r²SCAN+U+rVV10 run on RbFe2SnBr8 (rubidium iron tin bromide) [#1] finished: electrons per atom (filled shells, Rb 4p) = 6.0, band centre from the valence band top (filled shells, Rb 4p) = -9.75 eV, electrons per atom (filled shells, Fe 3d) = 6.1, band centre from the valence band top (filled shells, Fe 3d) = -4.80 eV, electrons per atom (filled shells, Sn 5s) = 1.9, band centre from the valence band top (filled shells, Sn 5s) = -4.99 eV
r²SCAN+rVV10 run on LaAuBi2 intermetallic [#129] finished: electrons per atom (filled shells, Bi 6s) = 1.7, band centre from the Fermi level (filled shells, Bi 6s) = -10.96 eV, electrons per atom (filled shells, Bi 6p) = 3.3, band centre from the Fermi level (filled shells, Bi 6p) = -2.58 eV
r²SCAN+U run on SnMnLaCaO6 [#1] finished: electrons per atom (filled shells, La 5d) = 1.2, band centre from the valence band top (filled shells, La 5d) = -3.69 eV, electrons per atom (filled shells, La 4f) = 0.2, band centre from the valence band top (filled shells, La 4f) = -2.76 eV, electrons per atom (filled shells, Mn 3d) = 4.9, band centre from the valence band top (filled shells, Mn 3d) = -3.95 eV
r²SCAN+rVV10 run on Sr3AsN [#62] finished: electrons per atom (filled shells, As 4s) = 1.8, band centre from the valence band top (filled shells, As 4s) = -9.67 eV, electrons per atom (filled shells, As 4p) = 4.9, band centre from the valence band top (filled shells, As 4p) = -1.63 eV, electrons per atom (filled shells, N 2p) = 4.9, band centre from the valence band top (filled shells, N 2p) = -0.95 eV
r²SCAN+U+rVV10 run on Co2TeO3Cl2 [#11] finished: electrons per atom (filled shells, Cl 3p) = 5.6, band centre from the valence band top (filled shells, Cl 3p) = -2.32 eV, electrons per atom (filled shells, O 2p) = 5.1, band centre from the valence band top (filled shells, O 2p) = -3.44 eV
DFT-r2SCAN run on La2SeF4 [#166] finished: electrons per atom (filled shells, F 2p) = 5.5, band centre from the valence band top (filled shells, F 2p) = -4.83 eV
DFT-r2SCAN run on Sc3Cu2Ga2 [Immm] finished: electrons per atom (filled shells, Sc 3d) = 1.8, band centre from the Fermi level (filled shells, Sc 3d) = -1.70 eV, electrons per atom (filled shells, Cu 3d) = 9.7, band centre from the Fermi level (filled shells, Cu 3d) = -3.32 eV, electrons per atom (filled shells, Ga 4s) = 1.3, band centre from the Fermi level (filled shells, Ga 4s) = -6.54 eV
DFT-r2SCAN run on BiZnF5 (bismuth zinc fluoride) [#14] finished: electrons per atom (filled shells, F 2p) = 5.7, band centre from the valence band top (filled shells, F 2p) = -2.60 eV